Simulation summary

dissociation of adsorbed SiFI2 into adsorbed SiFI and adsorbed I on the Si-terminated (021) surface of C49-TiSi2 (indexed with a < c < b)
functional: r²SCAN+rVV10//rev-vdW-DF2
remark: the same calculation in rev-vdW-DF2 missed its lab check; no saddle, as the path falls straight to the products
energy barrier of the proposed pathway from the adsorbed reactant: 0.20 eV

surface decomposition of CH3CH* to CH3C* + H* on the Si termination of Mo3Si(110)
functional: r²SCAN+rVV10//rev-vdW-DF2
remark: the same calculation in rev-vdW-DF2 missed its lab check
energy barrier for the surface reaction from the adsorbed initial state: 0.49 eV

a single Ru adatom on θ-TaN(0001), with a full layer of NH in the places of the next N
functional: r²SCAN+rVV10
remark: this method missed its lab check on barriers; the adatom is metastable, as it's lower once it enters or rearranges the surface; it may sink or react before it hops; it has partly or wholly broken a bond of the surface; the slab's magnetism may be an artefact; an idealized termination
Ed (hopping, easiest direction): 1.122 eV

the gas-phase ion-pair formation e⁻ + SiClBr3 → SiBr3⁺ + Cl⁻ + e⁻
functional: r²SCAN-D4//ωB97X-D3(BJ)
remark: not checked against measurements
0 K thermochemical limit for the reaction: 8.49 eV

α-cristobalite SiO2 cut along the (101) plane and hydroxylated to 4.9 Q³ Si–OH groups per nm², etch step (*O)3HfF + HCl(g) → (*O)2HfClF···*OH (HCl adding across the Hf-O back bond; Hf in place of the reacting Si atom), 1.63 nm² cell
functional: transition-state theory on HSE06-D3(BJ)//r²SCAN+rVV10
remark: r2SCAN+rVV10 missed its lab check on barriers
log10 of the reaction rate per free site in s⁻¹ from the gas phase at 1 Torr and 250 °C: 4.0
log10 of the reaction rate per free site in s⁻¹ from the gas phase at 1 Torr and 600 °C: 3.4

A-type La2O3, H_i-V_O, in its lowest form at each charge
functional: DFT-HSE06
remark: the supercell may bias an open shell's anisotropy; not checked against measurements
shift of the defect formation energy on -1.5% hydrostatic volume change, q = -3, Fermi level pinned at the valence band maximum: 122 meV
shift of the defect formation energy on +1.5% hydrostatic volume change, q = -3, Fermi level pinned at the valence band maximum: -140 meV
change in defect formation energy at -2% biaxial strain in the (001) plane for charge state -3, with the Fermi level at the VBM: 183 meV
change in defect formation energy at +2% biaxial strain in the (001) plane for charge state -3, with the Fermi level at the VBM: -537 meV
change in defect formation energy at -1% strain under uniaxial stress along [100], charge state -3, Fermi level at the VBM: -82 meV
change in defect formation energy at +1% strain under uniaxial stress along [100], charge state -3, Fermi level at the VBM: -76 meV

Si, point defect Hf_i, in its lowest form at each charge
functional: DFT-HSE06
remark: the spin is unsure
triply degenerate eigenvalue of the elastic dipole tensor (q = +1, EF = Ev, > 0 for dilatation of the crystal): 8.5 eV

H substitutional at the Se site of freestanding single-layer 2H-WSe2
functional: r²SCAN+rVV10 with spin–orbit coupling
remark: such values missed their lab check
E(+1/0) - E_VBM: 0.16 eV
E_CBM - E(+1/0): 1.25 eV
(+1/0) charge transition level relative to the vacuum level: -4.93 eV
E(0/-1) - E_VBM: 1.14 eV
E_CBM - E(0/-1): 0.27 eV
(0/-1) charge transition level relative to the vacuum level: -3.95 eV

beta-SiC, O_C-B_C, in its lowest form at each charge
functional: DFT-HSE06
remark: not checked against measurements
relaxation volume (charge state +1, electron reservoir at the VBM): 3.7 Å³
relaxation volume of the defect with charge +1, electron chemical potential at the CBM: 3.3 Å³
minimum dE_f/dε over defect orientations for biaxial tensile strain in the (001) plane, q = +1, EF at the VBM: -82 meV/%
largest (most positive) strain derivative of the formation energy among defect orientations, (001) biaxial tension, charge state +1, Fermi level at the valence band maximum: -48 meV/%
lowest slope of formation energy vs. tensile strain among defect orientations, uniaxial stress along [110], charge +1, Fermi level at the valence band maximum: -63 meV/%
max. dE_f/dε over orientations (uniaxial stress ∥ [110], tensile ε > 0, q = +1, EF = E_VBM): -18 meV/%

chlorine incorporated in place of oxygen in an amorphous oxide of In, Ga and Zn in the atomic ratio 2:1:2, mean over sites
functional: HISS
remark: a learned potential made the glass; not checked against measurements
reaction energy Er for occupying the vacant O site from ½Cl2 (charge state going from 0 to +1, electron chemical potential at the CBM, negative if downhill): -1.61 eV
reaction energy Er for occupying the vacant O site from ½Cl2 (charge state going from +2 to +1, electron chemical potential at the CBM, negative if downhill): -2.45 eV

reaction (COF)2(g) + e⁻ → CFCFO⁺(g) + O(g) + 2e⁻, parent molecule: oxalyl fluoride
functional: PBE0-D3(BJ)//ωB97X-D3(BJ)
0 K thermochemical limit for the reaction: 17.92 eV

the gas-phase reaction SnEt4 + H2O → SnEt3(OH) + C2H6
functional: CCSD(T)//PBE0-D3(BJ)
remark: not checked against measurements
298 K reaction enthalpy: -50.7 kJ mol⁻¹

SrTiO3 (perovskite, 4 f.u. cell, 3 Ba in place of Sr), lowest arrangement found, (111) film at +2% biaxial strain, space group Pm, pseudocubic axes a ≤ b ≤ c
functional: r²SCAN+rVV10
remark: not checked against measurements; for one orientation of the dopants
cell parameter a: 4.010 Å
b-axis lattice constant: 4.029 Å
cell length c: 4.029 Å
V/Z: 65.07 Å³
average bond angle at anions shared by neighboring octahedra: 170.8 degrees
max(abs(α − 90°), abs(β − 90°), abs(γ − 90°)): 1.1 degrees

aqueous ligand substitution [GeF(OH)4]⁻ + HF → [GeF2(OH)3]⁻ + H2O
functional: PBE0-D3(BJ)/SMD//B3LYP-D4 with 12 explicit outer waters
remark: not checked against measurements, and ωB97M-V/SMD's mean absolute error on binding constants is 1.8 log units
common logarithm of the reaction equilibrium constant at 25 °C: 4.7

a-In–Ga–Zn–O with cation ratio In:Ga:Zn = 3:1:2, O atom (neighbours Ga at 1.88 Å (which has 3 O), Zn at 1.96 Å (4 O), In at 2.24 Å (5 O), Zn at 2.31 Å (4 O); 2.24 Å from the defect) at an O vacancy (charge 0; the missing O was bonded to 2 In, 1 Ga and 1 Zn; nearest metals Ga at 1.5 Å, In at 1.9 Å, Zn at 2.0 Å, In at 2.6 Å and Ga at 3.0 Å)
functional: DFT-r2SCAN
remark: not checked against measurements; a learned potential made the glass; with the core hole its sign may differ
initial-state ΔBE(O 1s) vs. the O mean in the defect-free film: 0.32 eV
O 1s binding energy shift without final-state effects, relative to the same atom in the absence of the defect: 0.57 eV

HF-dosed m-HfO2(-111), initially clean, at an uptake of 6.9 HF nm⁻², 1.31 nm² cell
functional: r²SCAN+rVV10
remark: a rebuilt layer, which a real surface needn't reach; from a provisional projection
mean ICOHP for H-O pairs where the added H binds to 1 O: -9.06 eV
mean hydrogen–oxygen bond order (ICOBI) for added hydrogen bound to 1 O: 0.74